HSE06 at r2SCAN's lattice gives a defect pair of a H interstitial defect and vanadium at the Si position in 4H-SiC (4H polytype, charge 0, Cs symmetry) a length of the defect's H-C bond of 1.110 Å.